Simulation summary

compound, space group, functional, density [g/cm³], energy above competing phases [meV/atom], cohesive energy [eV/atom], states at Fermi level [per eV per atom]
Na₂PdPtIn, Cc, r2SCAN+rVV10, 7.11, 110, 3.37, 0.32